When ZrMgTe2 (P63/mmc) is calculated with MACE-MPA-0+D3(BJ) (machine-learned potential), the B0 is 74 GPa. When InWCl6 (F-43m) is calculated with DFT (LDA), the heat of formation is -1.05 eV per atom. When Zr3C2N (Immm) is calculated with DFT-r2SCAN, the mass per unit volume is 6.766 g/cm^3, the mean NN distance is 2.329 Å, the lattice constant a is 3.306 Å, the cell parameter along the b axis is 4.665 Å, the lattice constant c is 9.921 Å and the mean distance between the zirconium site and the 6 closest atoms is 2.336 Å. When MnAgNaTe2 (Cm) (at 0.5 GPa) is calculated with MACE-MPA-0 (machine-learned potential), the average volume per atom is 28.1 Å³/atom. We ran vdW-DF on SrH2S2 (P-3m1) and found that its average volume per atom is 23.2 Å³/atom. When Ga2AuAgS8 (P-1) is calculated with OFR2, the density of states within about 0.4 eV of the Fermi energy is 0.380 states/eV per atom. We ran DFT-HSE06 on AlAuV4Si2 (P-6m2) and found that its lowest optical phonon frequency at Γ (imaginary shown as negative) is 90.22 cm-1. We ran DFT-r2SCAN on Al4PAsBiSb (Pm) and found that its mass per unit volume is 4.370 g/cm^3, its mean NN distance is 2.503 Å, its lattice constant a is 7.251 Å, its cell parameter along the b axis is 4.178 Å, its lattice constant c is 7.255 Å and its β (conventional cell) is 109.7 degrees. We ran TASK on CdPb3Se4 (Amm2) (at 1 GPa) and found that its threshold energy for strong absorption (10 per micrometer) is 2.333 eV, its spectral reflectance at 589 nm is 36.59 %, its n(589 nm) is 4.058, its n(193 nm) is 1.170 and its k at 193 nm is 1.983. We ran DD-r2SCANH on Li2MnCl4 (I-4) (spins parallel) and found that its computed Eg is 7.83 eV. We ran DFT-HSE06 on InBr2I (P63/mmc) (remark: doubtful: two programs disagree under PBEsol) and found that its computed smallest direct gap is 2.389 eV. When ScRhIn5 (P4/mmm) is calculated with MACE-MPA-0 (machine-learned potential), the heat of formation is -0.36 eV per atom.